Simulation summary

## Ti3Cu (space group Pm-3n), neutral B interstitial, 32-atom cell
DFT-PBEsol results
DOS within ~0.4 eV of EF: 1.122 states/eV per atom

## Zn6PdCo (space group P4/mmm, #123), point defect V_Pd^{0}, 32 atoms per supercell
DFT-r2SCAN results
DOS within ~0.4 eV of EF: 0.474 states/eV per atom

## Ta4SnC2As (space group P-6m2), neutral Ta interstitial, 32-atom cell
r²SCAN+SOC results
DOS within ~0.4 eV of EF: 0.345 states/eV per atom

## InNiRhZr (space group F-43m, #216)
HSEsol results
DOS within ~0.4 eV of EF: 0.596 states/eV per atom

## Cu3TiS4 (space group P-43m, #215), point defect Cl_S, 1 out of 16
DFT (LDA) results
DOS within ~0.4 eV of EF: 0.621 states/eV per atom

## NbTiCN (space group P-6m2, #187)
DFT-PBEsol results
DOS within ~0.4 eV of EF: 0.476 states/eV per atom

## Zr3NbC2N2 (space group R-3m)
r²SCAN+SOC results
DOS within ~0.4 eV of EF: 0.301 states/eV per atom

## Ga3InB2As6 (space group Pm, #6), point defect Ge_As (site 3 of 6), 1 out of 12
WC results
DOS within ~0.4 eV of EF: 0.145 states/eV per atom

## NbMo8 (space group I4/mmm)
BEEF-vdW results
DOS within ~0.4 eV of EF: 0.610 states/eV per atom

## HgFr2F6 (space group Fm-3m, #225), point defect V_F^{0}, 36 atoms per supercell
MS-PBEl results
remark: doubtful: the average over energy may be far from the value at the Fermi level itself, and can even change the other way
DOS within ~0.4 eV of EF: 0.601 states/eV per atom

## HfZrAsP (space group P-6m2)
MGGAC results
DOS within ~0.4 eV of EF: 0.280 states/eV per atom

## SnAg2La (space group P6_3/mmc, #194), point defect Ge_Sn, 1 out of 8
DFT-HSE06 results
DOS within ~0.4 eV of EF: 0.521 states/eV per atom

## In5Pt (space group P2_1/m, #11)
DFT-HSE06 results
DOS within ~0.4 eV of EF: 0.345 states/eV per atom

## YMg3Ca2 (space group P4/mmm, #123), point defect Zn_Mg (14-fold site), 1 out of 12
DFT-PBEsol results
DOS within ~0.4 eV of EF: 0.903 states/eV per atom

## Al9Pd2Ba (space group P6/mmm, #191), point defect Al_Pd^{0}, 24 atoms per supercell
DFT-HSE06 results
DOS within ~0.4 eV of EF: 0.351 states/eV per atom

## TaTiRu4Rh2Al4 (space group I4mm)
DFT-PBEsol results
DOS within ~0.4 eV of EF: 0.351 states/eV per atom
ΔH_mix relative to TiRu2RhAl2 (P4mm) and TaRu2RhAl2 (P4mm): -12.00 meV atom⁻¹

## Mo4Nb3Ta (space group P2/m, #10)
DFT-r2SCAN results
DOS within ~0.4 eV of EF: 0.720 states/eV per atom
polycrystalline shear modulus in the Voigt-Reuss-Hill approximation: 73.19 GPa
E_VRH: 198.2 GPa
ν_VRH: 0.354
longitudinal wave velocity of the polycrystalline aggregate: 5.554 km s⁻¹
aggregate shear-wave velocity VS: 2.640 km s⁻¹

## AlZnAgSc (space group F-43m, #216)
WC results
DOS within ~0.4 eV of EF: 0.323 states/eV per atom

## Zn12CuAg3 (space group P4/mmm, #123)
MVS results
DOS within ~0.4 eV of EF: 0.247 states/eV per atom

## TiSc2B6 (space group P-31m, #162), point defect Lu_Sc, 1 out of 12
HSEsol results
DOS within ~0.4 eV of EF: 0.212 states/eV per atom

## MnCoGa2 (space group P4/mmm), neutral Ga vacancy, 32-atom cell
DFT-PBEsol results
DOS within ~0.4 eV of EF: 0.636 states/eV per atom
spin polarization P close to the Fermi level: -18.86 %
maximum local spin moment: 2.541 μB

## Ta4ZrHf (space group F-43m, #216)
TASK results
DOS within ~0.4 eV of EF: 1.830 states/eV per atom

## CaRuCoSi2 (space group I-4m2), Pt substituting for Co, 1 in 5
DFT-r2SCAN results
DOS within ~0.4 eV of EF: 0.438 states/eV per atom

## Ni2Co2Ir4Al3Sc5 (space group Pm, #6)
DFT-r2SCAN results
DOS within ~0.4 eV of EF: 0.322 states/eV per atom
spin polarization P close to the Fermi level: 39.63 %
maximum local spin moment: 1.298 μB
ΔH_mix relative to Sc4Ir2CoNi (R-3m) and Al4Ir2CoNi (R-3m): -29.62 meV atom⁻¹